Calculated properties

Crystal; Space group; Case; Method; min. B-As distance at max. stress (neighbors defined at zero strain) [Å]; Length of the longest original B–As bond at the stress maximum [Å]
boron arsenide; F-43m, No. 216; under [111] uniaxial tensile stress; DFT-r2SCAN; 2.08; 2.42